reaction Ir(EtCp)(cod)* → Ir(cyclo[CCH2CH2CHCHCH2CH2CH])(EtCp)* + H* on Ir(111) precovered with 3.7 CO per nm², 1.61 nm² cell, cod: 1,5-cyclooctadiene; optB88-vdW//rev-vdW-DF2 (remark: the same calculation in rev-vdW-DF2 missed its lab check on clean surfaces' barriers; any barrier to entering the layer is left out); energy of the activated complex relative to the reactant in the gas phase: -1.03 eV